Calculated properties

Calculations on tetragonal Ba2CrWO6 [I4/mmm] with r2SCAN+U+rVV10 yield a formation energy per atom of -2.79 eV per atom.
Calculations on Cu4TiSe4 [R3m] with DFT-PBE yield a formation energy per atom of -0.50 eV per atom.
Calculations on orthorhombic BaMgZnAs2 [Cmme] with DFT-r2SCAN yield a formation energy per atom of -0.96 eV per atom.
With DFT-PBE, we obtain for CoO2H [Pnnm] a formation energy per atom of -1.01 eV per atom.
Calculations on monoclinic Li13Si3 [P2/m] with DFT-PBE yield a formation energy per atom of -0.20 eV per atom.
Calculations on monoclinic ZnCrF5 [C2/c] with r2SCAN+U yield a formation energy per atom of -2.81 eV per atom.
Calculations on Na4ZnO3 [P-1] with DFT-r2SCAN yield a formation energy per atom of -1.47 eV per atom.
Experimentally, B2O3 (phase not stated) has a formation enthalpy of -1272.8 kJ/mol (298 K, crystalline). Calculations on B2O3 [P-62m] with DFT-PBE yield a formation energy per atom of -2.38 eV per atom.
With DFT-r2SCAN, we obtain for tetragonal Sr2AuIn7 [P4mm] a formation energy per atom of -0.49 eV per atom.
With HSEsol, we obtain for TlInCl4 [P2/c] a formation energy per atom of -1.18 eV per atom.
When HgO (Pnma) is measured, the formation enthalpy is -90.83 kJ/mol (yellow, orthorhombic, 298 K). With r2SCAN+rVV10, we obtain for montroydite (HgO) [Pnma] a formation energy per atom of -0.38 eV per atom.
Calculations on orthorhombic Ca3GaAs3 [Pnma] with r2SCAN+rVV10 yield a formation energy per atom of -1.21 eV per atom.